crystal & space group & method & remark & result \\
\hline
MgGaAlO4 & P4122 & r²SCAN & signs depend on the cell's orientation & piezoelectric stress coefficient (e14) -0.01 C/m² \\
VP2S6 & P1 & r2SCAN+rVV10 and HSE06 & signs depend on the cell's orientation & piezoelectric stress coefficient (e31) 0.00 C/m²; piezoelectric stress coefficient (e32) -0.01 C/m²; piezoelectric stress coefficient (e33) 0.03 C/m²; piezoelectric stress coefficient (e34) 0.01 C/m²; piezoelectric stress coefficient (e35) 0.01 C/m²; piezoelectric stress coefficient (e36) -0.08 C/m² \\